Simulation summary

| compound | space group | case | theory | remark | result |
|---|---|---|---|---|---|
| Ba3Cu4P4 | P-3m1 | arsenic-on-phosphorus substitution (3-fold site), 1/12 substitution | BLYP | - | density of states within about 0.4 eV of the Fermi level 0.438 states/eV per atom |
| HfSeTe7Zr3 | Pm | neutral tellurium vacancy defect (site 2 of 7), supercell of 24 atoms | r²SCAN+D3(BJ) | - | density of states within about 0.4 eV of the Fermi level 0.391 states/eV per atom |
| Pd5Se8 | I-4m2 | neutral palladium vacancy defect (6-fold site), supercell of 26 atoms | DFT-LDA | - | density of states within about 0.4 eV of the Fermi level 0.518 states/eV per atom |
| Mo13Ti3 | Amm2 | - | MS1 | - | density of states within about 0.4 eV of the Fermi level 0.618 states/eV per atom |
| C49 HfSi2 | Cmcm | Pb substituting for Si (next to 4 Hf and 4 Si), 25% Pb | HSE06 hybrid DFT | - | density of states within about 0.4 eV of the Fermi level 0.242 states/eV per atom |
| Nb2MoWSe8 | Pm | - | rMGGAC | - | density of states within about 0.4 eV of the Fermi level 0.385 states/eV per atom |
| AsP3 | R3m | selenium-on-arsenic substitution, 1/16 substitution | rVV10 | - | density of states within about 0.4 eV of the Fermi level 0.219 states/eV per atom |
| Pt2ScSi2 | P4/nmm | tantalum-on-scandium substitution, 1/8 substitution | DFT (PBEsol) | - | density of states within about 0.4 eV of the Fermi level 0.370 states/eV per atom |
| CGaV2 MAX phase | - | hafnium-on-gallium substitution, 1/8 substitution | r2SCAN meta-GGA | - | density of states within about 0.4 eV of the Fermi level 0.573 states/eV per atom |
| Ta8NiB6 | Amm2 | close pair | r2SCAN meta-GGA | - | density of states within about 0.4 eV of the Fermi level 0.334 states/eV per atom; interaction energy of the pair (negative for attraction) -0.601 eV |
| Ag2Au10La | P-1 | - | DFT (PBEsol) | - | density of states within about 0.4 eV of the Fermi level 0.300 states/eV per atom |
| Sb5SeY6 | C2/m | - | SOGGA11 | - | density of states within about 0.4 eV of the Fermi level 0.220 states/eV per atom |
| LaAu4 | I4/mmm | - | DFT (PBEsol) | - | density of states within about 0.4 eV of the Fermi level 0.380 states/eV per atom; shear modulus (Hill average) 19.37 GPa; Young's modulus (Hill average) 55.04 GPa; elastic constant C11 158.8 GPa; elastic constant C12 112.7 GPa; elastic constant C13 86.81 GPa |
| C5Ge3Si4Sn4 | P1 | iron-on-silicon substitution (site 2 of 4), 1/8 substitution | DFT (PBEsol) | - | density of states within about 0.4 eV of the Fermi level 0.196 states/eV per atom; spin polarisation near the Fermi level -34.28 %; largest spin moment on one atom 1.308 μB |
| CoInSb | F-43m | nickel-on-cobalt substitution, 1/8 substitution | AM05 | - | density of states within about 0.4 eV of the Fermi level 0.635 states/eV per atom |
| CaCu3Se3 | R-3 | scandium-on-calcium substitution, 1/4 substitution | r²SCAN+rVV10 | - | density of states within about 0.4 eV of the Fermi level 0.550 states/eV per atom |
| Au2BiIn2Sb | P-4m2 | tin-on-indium substitution (site 1 of 2), doped with 12.5% tin | DFT (PBEsol) | - | density of states within about 0.4 eV of the Fermi level 0.399 states/eV per atom |
| L12 Pd3Ti | - | - | LAK | doubtful: the average over energy may be far from the value at the Fermi level itself, and can even change the other way | density of states within about 0.4 eV of the Fermi level 0.773 states/eV per atom |
| As3TeY4 | Pmmm | neutral tellurium vacancy defect, supercell of 32 atoms | DFT (PBEsol) | - | density of states within about 0.4 eV of the Fermi level 0.278 states/eV per atom |
| La4Sb2Sn | I-42d | germanium-on-tin substitution, 1/4 substitution | r2SCAN meta-GGA | - | density of states within about 0.4 eV of the Fermi level 0.860 states/eV per atom |
| Nb2Pt3S6Se4 | P3m1 | neutral platinum antisite on the sulfur site (site 3 of 6), supercell of 45 atoms | vdW-DF3-opt2 | - | density of states within about 0.4 eV of the Fermi level 0.339 states/eV per atom |
| MgSn2Y | P4/mmm | neutral magnesium antisite on the tin site, supercell of 32 atoms | r2SCAN meta-GGA | - | density of states within about 0.4 eV of the Fermi level 0.447 states/eV per atom |
| Bi3Ca5O12 | P-62m | neutral bismuth interstitial, supercell of 40 atoms | r2SCAN meta-GGA | - | density of states within about 0.4 eV of the Fermi level 0.154 states/eV per atom |
| MoNi4Pt | F-43m | neutral platinum vacancy defect, supercell of 24 atoms | HSE06 hybrid DFT | - | density of states within about 0.4 eV of the Fermi level 0.673 states/eV per atom |
| Cu4Ni2Sc | I4/mmm | tantalum-on-scandium substitution, 1/4 substitution | HSE06 hybrid DFT | - | density of states within about 0.4 eV of the Fermi level 0.419 states/eV per atom |
| Mg2Ga | P-62c | - | DFT (PBEsol) | doubtful | density of states within about 0.4 eV of the Fermi level 0.333 states/eV per atom |
| Ge2IrNiSi2 | R-3m | - | HISS | - | density of states within about 0.4 eV of the Fermi level 0.197 states/eV per atom |
| Al9Ga13In2N15P9 | P31m | short dopant–dopant distance | HSE06 hybrid DFT | - | density of states within about 0.4 eV of the Fermi level 0.047 states/eV per atom |
| C4Nb2SiTa | P3m1 | boron-on-carbon substitution (next to 3 Nb and 1 Si), 1/16 substitution | r²SCAN-L | - | density of states within about 0.4 eV of the Fermi level 0.378 states/eV per atom |
| Mo3NbS4Se4 | P-6m2 | chlorine-on-selenium substitution (next to 3 Nb), 1/16 substitution | HSE06+D3(BJ) | - | density of states within about 0.4 eV of the Fermi level 0.122 states/eV per atom |
| Hf3MnSn2Zr3 | P-62m | arsenic-on-tin substitution, doped with 25% arsenic | HSE12s | - | density of states within about 0.4 eV of the Fermi level 0.727 states/eV per atom |
| AlCuGe | F-43m | neutral copper antisite on the aluminum site, supercell of 24 atoms | HSE06 hybrid DFT | - | density of states within about 0.4 eV of the Fermi level 0.242 states/eV per atom |